Computed values

Compound  Space group  System  Method  Lattice constant a [Å]  Lattice constant b [Å]  Lattice constant c [Å]  Density [g/cm³]  Mean distance to the nearest neighbour [Å]  Shortest distance from F to its first shell of neighbours [Å]
cesium rubidium bismuth fluoride (CsRbBi2F8)  P2/m  biaxial ε∥ = -0.5%, (010) plane  GGA-PBEsol  7.207  4.193  7.837  5.810  2.399  2.228